Computed values

According to HSE, C_O with added H near the a-Al₂O₃/a-InGaZnO₄ interface (0.1 Å into the a-InGaZnO₄ from interface 2) (remark: one site in one model; shallow levels aren't counted; the passivant doesn't stay bonded at the defect; the defect moves or rebonds away from this site; includes a wider rearrangement of the stack; its depth differs with its charge) has an energetically favored charge state with the Fermi level at the top of the valence band of amorphous InGaZnO₄ of 7 e and a most stable charge state when EF lies at the CBM of a-InGaZnO₄ of 3 e.